Calculated properties

[r2SCAN meta-GGA] La2NiO4 in P42/ncm, #138, (100) facet: surface formation energy = 1.1 J m-2
[r2SCAN meta-GGA] ZrNiIr in Imma, #74, (112) facet, spin-paired calculation: surface formation energy = 2.2 J m-2
[r2SCAN meta-GGA] Cr5Si3 in I4/mcm, #140, (101) facet, spin-paired calculation: surface formation energy = 2.5 J m-2
[r²SCAN+rVV10] Rb2CO3 in P21/c, #14, (111) facet: surface formation energy = 0.4 J m-2
[r²SCAN+rVV10] Ba4Ti3O10 in Cmce, #64, (113) facet: surface formation energy = 1.0 J m-2
[r2SCAN meta-GGA] HfIrCu in Imma, #74, (100) facet: surface formation energy = 2.2 J m-2
[DFT (PBEsol)] YRu3Si2 in P6/mmm, #191, (20-21) facet: surface formation energy = 2.1 J m-2
[r2SCAN meta-GGA] Sm2RhGe3 in P63/mmc, #194, (11-22) facet: surface formation energy = 1.2 J m-2
[r2SCAN meta-GGA] Y7MoNi8Bi8 in F-43m, #216, (210) facet: surface formation energy = 1.1 J m-2
[r2SCAN meta-GGA] BaPbGeO4 in P212121, (100) surface: surface formation energy = 0.7 J m-2
[r2SCAN meta-GGA] PdHg in P213, #198, (111) facet: surface formation energy = 0.9 J m-2
[r²SCAN+rVV10] In4Sb2S9 in P21/m, (101) surface: surface formation energy = 0.3 J m-2
[r2SCAN meta-GGA] Na2ZnSnS4 in I-4, #82, (101) facet: surface formation energy = 0.4 J m-2
[r2SCAN meta-GGA] ErIrGa in Pnma, #62, (101) facet (remark: perhaps lowered by a distortion): surface formation energy = 1.5 J m-2
[r2SCAN meta-GGA] Sm2HgO4 in C2/m, #12, (111) facet: surface formation energy = 0.7 J m-2
[r2SCAN meta-GGA] Ra4ZrO6 in R-3c, #167, (01-11) facet: surface formation energy = 0.7 J m-2
[r2SCAN meta-GGA] Cu5GeO4 in P21/c, (011) surface (remark: perhaps lowered by a distortion): surface formation energy = 0.6 J m-2
[r2SCAN meta-GGA] Sc5Pd3 in P63/mcm, (10-10) surface: surface formation energy = 1.4 J m-2
[r2SCAN meta-GGA] Ho6CoTe2 in Amm2, (001) surface: surface formation energy = 0.8 J m-2
[r²SCAN+rVV10] AgCu2AsTe4 in I-42m, #121, (105) facet: surface formation energy = 0.5 J m-2
[r2SCAN meta-GGA] ZrMoO4 in I41/amd, #141, (112) facet: surface formation energy = 1.1 J m-2
[RPBE] ScNi4Zn in F-43m, #216, (110) facet, spin-paired calculation: surface formation energy = 1.7 J m-2
[DFT (PBEsol)] Sc3Si5 in P-62m, #189, (10-10) facet: surface formation energy = 1.2 J m-2
[r2SCAN meta-GGA] V9Fe3Ga4 in Pm, (11-4) surface: surface formation energy = 2.3 J m-2